* W₇Ag(100) (Cmmm), 6.3 Å film: PBEsol surface energy σ 3.60 J/m^2
* CsScHgF6 (P312), O substituting for F, 16.7% O: WC net magnetic moment of the simulation cell (spin only) 1 μB, largest atomic spin magnetic moment 0.799 μB
* Si₃CGe₂ (Cm), neutral C vacancy, 36-atom cell, from the pure elements: r2SCAN defect formation enthalpy ΔHf 1.15 eV
* V5GaB2 (I4/mcm), neutral V vacancy (14-fold site), 32-atom cell, from the pure elements: SCAN+rVV10 (remark: doubtful: it includes the strain energy of another functional's geometry) defect formation enthalpy ΔHf 3.30 eV
* zirconium monosulfide (ZrS) (P4/nmm), Br incorporated on the S sublattice, 1 in 16: vdW-DF-cx DOS within ~0.4 eV of EF 0.593 states/eV per atom
* HfPtGa6 (R-3m): PBEsol bulk elastic modulus 98 GPa
* La₂Ti₁₃Se₁₂ (P1), close pair: PBEsol (remark: doubtful: the cells may differ in a second way, such as a distortion that only some of them made, so their differences needn't come from the stated change) DOS within ~0.4 eV of EF 0.797 states/eV per atom
* TaWMo₂(100) (Immm), 11.1 Å film: HSE12s vacuum work function 4.02 eV
* Mg2GeO4 (Fd-3m), Ga substituting for Ge, 1 in 8: r2SCAN cell parameter a 8.263 Å, average distance from the dopant site to its 4 nearest neighbors 1.867 Å, relative change in volume per atom 0.560 %
* NiCuTe(001) (P4/nmm), 11.5 Å film: HSE03 DOS within ~0.2 eV of EF 0.435 states/eV per atom
* C14 HfFe₂(10-10), 8.4 Å film: r2SCAN magnetic moment per atom 1.38 μB/atom
* CuTa2O6 (Imm2): SevenNet-l3i5+D3(BJ) (machine-learned potential) frequency of the lowest Γ-point optical mode (negative values denote imaginary frequencies) 57.75 1/cm
* Au₆Ag₂Ge(010) (Cmmm), 21.1 Å film: HISS DOS within ~0.2 eV of EF 0.257 states/eV per atom
* PuO2 (Fm-3m), neutral O vacancy, 24-atom cell: TM (remark: doubtful) DOS within ~0.4 eV of EF 0.835 states/eV per atom, spin polarization P close to the Fermi level 99.79 %
* Ni₄AgPdSn₈ (C2/m): r2SCAN E_f -0.19 eV per atom
* CrRh₂(001) (I4₁/amd), 22.6 Å film: r2SCAN (remark: doubtful: it includes the strain energy of another functional's geometry) surface energy σ 2.41 J/m^2